Computed values

- orthorhombic CaTiO3 (Pnma), strontium atom occupying a calcium lattice site, 1 in 8: PET-OMat-S (machine-learned potential) substitution energy E_sub 0.2 eV
- L12 TiPt3 (Pm-3m), yttrium atom occupying a platinum lattice site, 1 in 24: HSE12s mean density of states in a window of roughly ±0.4 eV centred on EF 0.449 states/eV per atom
- Mg2CuGa8 (Cmmm), In substituting for Ga (site 1 of 3), 1 in 24: PET-OMAD-S (machine-learned potential) substitution energy E_sub 0.1 eV
- SnGeSi4 (P3m1): PBEsol compression modulus 75 GPa
- Ru2Co3Al5 (P4/mmm), (110) facet, 8.2 Å film: r2SCAN+rVV10 mean density of states in a window of roughly ±0.2 eV centred on EF 0.664 states/eV per atom
- Mo2Pd3 (I4/mmm): r2SCAN-L (remark: doubtful: it includes the strain energy of another functional's geometry) ΔEf 0.0 eV/atom
- LiTl2GaF6 (P-3m1), (11-20) facet, 8.8 Å film: SevenNet-l3i5 (machine-learned potential) surface energy 0.1 J m-2
- Ta2W2MoS10 (Cm), two-dimensional structure, 1 layer: rVV10 E_vac − E_CBM 5.7 eV
- Mo3S5Te, neutral Mo vacancy (next to 5 S and 1 Te) in a sheet, 27-atom cell: LDA (remark: doubtful) M_tot per cell 0.002 μB
- La2Rh3ZnGe4 (P-4m2), neutral vacant germanium site (site 3 of 3), 30-atom cell: r2SCAN mean radial displacement of the defect's first coordination shell (positive outward) -0.377 Å, maximum host-atom displacement 2.346 Å
- ZrRhAs (P-62m), (10-10) facet, 22.9 Å film: HSE06 (remark: doubtful: the cell's symmetry or starting geometry may have kept it from a lower structure) mean density of states in a window of roughly ±0.2 eV centred on EF 0.341 states/eV per atom
- RuCoAl2 (P4mm), iron atom occupying a cobalt lattice site (site 3 of 3), 1 in 12: r2SCAN unit-cell parameter a 2.912 Å, c-axis length 17.47 Å, ⟨d⟩ from the doped site to its 8 NNs 2.482 Å, atomic volume change ΔΩ/Ω0 0.009 %
- Ag4Si (P-42_1c): HSE06 (remark: doubtful: it includes the strain energy of another functional's geometry) ΔEf 0.1 eV/atom
- Sc6IrSb2 (P-62m), (10-10) surface, 19.8 Å film: PET-OMAD-S (machine-learned potential) surface energy 1.1 J m-2
- In5PAs3Sb (Imm2), (100) surface, 8.7 Å film: HSEsol ionisation energy 5.1 eV
- Ca2ScRh7P3 (I-4m2), yttrium atom occupying a calcium lattice site, 1 in 4: MS-B86bl (remark: doubtful: it includes the strain energy of another functional's geometry) substitution energy E_sub -1.4 eV
- Y8BiTe4Se3 (R-3m), bromine atom occupying a selenium lattice site, 1 in 6: BEEF-vdW mean density of states in a window of roughly ±0.4 eV centred on EF 0.489 states/eV per atom
- Ge8S3Se4Te (Cm): PBEsol unit-cell parameter a 6.745 Å, unit-cell edge length b 3.894 Å, c-axis length 26.22 Å
- ScNiZn3 (Pm-3m), neutral zinc self-interstitial, 30-atom cell: mTASK mean density of states in a window of roughly ±0.4 eV centred on EF 0.370 states/eV per atom
- TiTaWAl (F-43m): PBEsol average vF 2.007 10⁵ m/s, GH 61.50 GPa, VRH-averaged elastic modulus E 166.6 GPa, stiffness matrix element C11 234.1 GPa, stiffness matrix element C12 169.2 GPa, stiffness matrix element C44 94.21 GPa
- SnGeBi4Te8 (Cm), sheet, 1 layer: r2SCAN+D3(BJ) mean NN distance 3.016 Å, vertical distance between the top and bottom atoms 11.45 Å, unit-cell parameter a 4.334 Å, unit-cell edge length b 7.512 Å
- Cu3Ge (P6_3/mmc), (10-11) facet, 12.2 Å film: HSE06 work function 4.4 eV [measured: Cu3Ge (ε1, orthorhombic, Pmmn): work function = 4.47 eV (film, epitaxial on c-plane sapphire, average, calibrated against HOPG, KPFM)]
- YInSe2 (R3m): PBEsol compression modulus 41 GPa
- Pd2Au6Al, film with its surfaces parallel to the (100) planes, about 14 Å thick (on the ordered crystal's own axes), with Ag for the outermost Au: HISS+SOC work function 4.5 eV